Calculated properties

When MoCl5 on an a-SiO2 surface with an OH density of 4.1 nm⁻² (coverage 0.69 × 10¹⁴ cm⁻², molecular state) is calculated with rev-vdW-DF2//r2SCAN+rVV10 (remark: the same calculation in r2SCAN+rVV10 missed its lab check; one small patch, and a learned potential made the glass; the surface is metastable, as it has a lower form), the ΔE_ads (negative means binding) is -0.86 eV.
When SiH4 on Cl-terminated Si(111), all top-layer Si dangling bonds capped by Cl (coverage 0.87 × 10¹⁴ cm⁻², molecular state) is calculated with CCSD(T)-corrected RPA+rSE//r2SCAN+rVV10 (remark: not checked against measurements), the ΔE_ads (negative means binding) is -0.14 eV.
When WF6 adsorbed on amorphous Al2O3 with 7.2 OH per nm² (coverage 0.90 per nm², intact) is calculated with RPBE-D3//r2SCAN+rVV10 (remark: not checked against measurements; one small patch, and a learned potential made the glass; the surface is metastable, as it has a lower form; a bond of the surface opens), the ΔE_ads (negative means binding) is -0.85 eV.